Calculated properties

At the DFT (PBEsol) level, purple plague (AuAl2) (space group Fm-3m) shows a density of states within about 0.2 eV of the Fermi level of 0.301 states/eV per atom, a mean Fermi velocity of 11.01 10⁵ m/s, a Drude plasma energy (mean over directions) of 7.603 eV and a resistivity times mean free path, ρλ (mean over directions) of 10.20 10⁻¹⁶ Ω m².

According to PBEsol+SOC, orthorhombic WMoTiSi3 (space group #38) has a density of states within about 0.2 eV of the Fermi level of 0.164 states/eV per atom.

According to DFT (r2SCAN), PbSiGe2 (space group P-4m2) (+1% biaxial strain in the (001) plane, other dimensions held) has a density of states within about 0.2 eV of the Fermi level of 0.057 states/eV per atom, an energy relative to the unstrained cell of 1.850 meV/atom and a mean in-plane stress, positive in tension of 1.299 GPa.

According to DFT-LDA, hexagonal cobalt(II) selenide (space group #194) has a density of states within about 0.2 eV of the Fermi level of 0.934 states/eV per atom.

At the DFT-LDA level, trigonal YCd2Ge2 (space group #164) shows a density of states within about 0.2 eV of the Fermi level of 0.343 states/eV per atom.

According to r2SCAN+rVV10, tetragonal indium(III) antimonide (space group #129) (remark: doubtful) has a density of states within about 0.2 eV of the Fermi level of 0.200 states/eV per atom and a mean Fermi velocity of 5.667 10⁵ m/s.

According to DFT (r2SCAN), GaSbP2 (space group P-4m2) (on the lattice of GaAlP2) has a density of states within about 0.2 eV of the Fermi level of 0.556 states/eV per atom.

According to PBE+D3(BJ), orthorhombic BaZrTe6 (space group #38) (+1.5% isotropic strain within the (001) plane) has a density of states within about 0.2 eV of the Fermi level of 0.437 states/eV per atom, an energy relative to the unstrained cell of 5.920 meV/atom and a mean in-plane stress, positive in tension of 1.881 GPa.

At the PBE+D3(BJ) level, hexagonal ScNbSe4 (space group #187) (+2.4% isotropic strain within the (0001) plane) shows a density of states within about 0.2 eV of the Fermi level of 1.173 states/eV per atom and a mean in-plane stress, positive in tension of 2.060 GPa.

According to DFT (r2SCAN), tetragonal Ta3Si5 (space group #123) (in the unit cell of Ta3Ge5) has a density of states within about 0.2 eV of the Fermi level of 0.743 states/eV per atom.

According to PW91, hexagonal niobium arsenide (space group #187) has a density of states within about 0.2 eV of the Fermi level of 0.199 states/eV per atom.

At the MS2 level, hexagonal InNbS4 (space group #187) (+2.4% isotropic strain within the (0001) plane) shows a density of states within about 0.2 eV of the Fermi level of 1.141 states/eV per atom.

At the DFT (PBE) level, rhombohedral SnSiGe2 (space group #160) (+2% isotropic strain within the (0001) plane) shows a density of states within about 0.2 eV of the Fermi level of 0.062 states/eV per atom, an energy relative to the unstrained cell of 7.655 meV/atom and a mean in-plane stress, positive in tension of 2.411 GPa.

According to DFT (PBEsol), trigonal Ge2V2Te5 (space group #164) (remark: doubtful) has a density of states within about 0.2 eV of the Fermi level of 0.833 states/eV per atom.

At the rev-vdW-DF2 level, IrSn2 (space group Fm-3m) shows a density of states within about 0.2 eV of the Fermi level of 0.488 states/eV per atom and a mean Fermi velocity of 6.892 10⁵ m/s.

At the DFT (PBE) level, tetragonal HfV2N3 (space group #139) (in the unit cell of HfTi2N3) shows a density of states within about 0.2 eV of the Fermi level of 0.639 states/eV per atom.

At the DFT (PBEsol) level, orthorhombic RuCoMnNi (space group #47) shows a density of states within about 0.2 eV of the Fermi level of 1.540 states/eV per atom, a mean Fermi velocity of 2.262 10⁵ m/s, a spin polarisation near the Fermi level of 33.84 % and a largest spin moment on one atom of 2.465 μB.

At the DFT (PBEsol) level, trigonal Mo2Ta2CN3 (space group #156) shows a density of states within about 0.2 eV of the Fermi level of 0.312 states/eV per atom.

At the DFT (PBEsol) level, rhombohedral NaBiH6 (space group #148) (ε_biax = +1.5% in the (0001) plane, all other strains zero) (remark: doubtful) shows a density of states within about 0.2 eV of the Fermi level of 0.073 states/eV per atom.

According to DFT-LDA, monoclinic HfTiSi2 (space group #11) has a density of states within about 0.2 eV of the Fermi level of 0.284 states/eV per atom.

At the DFT (PBE) level, orthorhombic RuMn (space group #65) (remark: not the ground state) shows a density of states within about 0.2 eV of the Fermi level of 1.332 states/eV per atom, a mean Fermi velocity of 3.440 10⁵ m/s, a spin polarisation near the Fermi level of 41.05 % and a largest spin moment on one atom of 2.907 μB.

At the vdW-DF-C09 level, orthorhombic Ni2GaAs (space group #26) ([010], [001] shear strain component = +4.5%) shows a density of states within about 0.2 eV of the Fermi level of 0.382 states/eV per atom.

According to DFT (PBEsol), orthorhombic Fe3Ni3Si2 (space group #47) has a density of states within about 0.2 eV of the Fermi level of 0.663 states/eV per atom, a spin polarisation near the Fermi level of -55.87 % and a largest spin moment on one atom of 2.134 μB.

According to DFT (PBEsol), tetragonal LaPt2Si2 (space group #129) has a density of states within about 0.2 eV of the Fermi level of 0.527 states/eV per atom.

According to DFT (PBEsol), tetragonal SrFe2ZrO6 (space group #123) (at p = 12 GPa) has a density of states within about 0.2 eV of the Fermi level of 0.522 states/eV per atom, a spin polarisation near the Fermi level of -56.11 % and a largest spin moment on one atom of 1.438 μB.

According to WC, hexagonal Ti2NCl (space group #187) (in the unit cell of Ti2NBr) has a density of states within about 0.2 eV of the Fermi level of 0.706 states/eV per atom and a mean Fermi velocity of 2.236 10⁵ m/s.

At the DFT (PBEsol) level, orthorhombic MnFePtNi5 (space group #25) shows a density of states within about 0.2 eV of the Fermi level of 0.755 states/eV per atom, a spin polarisation near the Fermi level of -26.46 % and a largest spin moment on one atom of 3.252 μB.

At the DFT (PBE) level, orthorhombic NbWC2 (space group #25) shows a density of states within about 0.2 eV of the Fermi level of 0.624 states/eV per atom and a mean Fermi velocity of 3.612 10⁵ m/s.

At the SCAN level, tetragonal Ta4PBr (space group #99) shows a density of states within about 0.2 eV of the Fermi level of 0.617 states/eV per atom.

At the r2SCAN+rVV10 level, hexagonal cobalt arsenide (space group #194) shows a density of states within about 0.2 eV of the Fermi level of 0.591 states/eV per atom and a mean Fermi velocity of 5.109 10⁵ m/s.

According to DFT-LDA, cubic YPt3 (space group #221) (in the unit cell of ScPt3) has a density of states within about 0.2 eV of the Fermi level of 0.605 states/eV per atom and a mean Fermi velocity of 4.489 10⁵ m/s.

According to DFT (r2SCAN), tetragonal OsTcO6 (space group #123) (uniaxially strained by +1.5% along [001]) has a density of states within about 0.2 eV of the Fermi level of 0.291 states/eV per atom.